| formula | symmetry | theory | cell volume per atom [Å^3/atom] |
|---|---|---|---|
| Ti4AlSb | P-1 | hybrid DFT (HSE06) | 17.1 |
| IrCuAl2 | Cmme | r2SCAN+SOC | 13.3 |
| Ag3PSe4 | P-43m | AM05 | 25.3 |
| CaNiCuSi2 | I-4m2 | DFT-PBEsol | 15.3 |